Simulation summary

- 4H-SiC, Mg–Cl complex (Mg_Si–Cl_C), 4H polytype, charge 0, spin 1/2, on the hexagonal site of C and the quasi-cubic site of Si, about C1 symmetry, nucleus: C with 4 Si at 1.83 to 1.90 Å, 1.83 Å from the atom with the most spin, the lower in isotropic coupling's size of 2 such: HSE isotropic HFCC for ¹³C 24.6 MHz, ¹³C anisotropic hyperfine parameter b (A∥ = a + 2b) 2.18 MHz, Voronoi atomic spin population ρ 0.029 electrons, s-orbital spin population in the atom's PAW sphere 0.003 electrons, Np↑ − Np↓ in the atom's PAW sphere 0.006 electrons
- diamond (C), Sn–Mg complex (Sn_C–Mg_C), charge +2, spin 1, about C3v symmetry, nucleus: C with 4 C at 1.51 to 1.56 Å, 1.51 Å from the atom with the most spin, mean of 6 alike: PBEsol on HSE06 geometries (remark: probably depends on the cell's size) isotropic HFCC for ¹³C -2.41 MHz, ¹³C anisotropic hyperfine parameter b (A∥ = a + 2b) 1.06 MHz, Voronoi atomic spin population ρ 0.014 electrons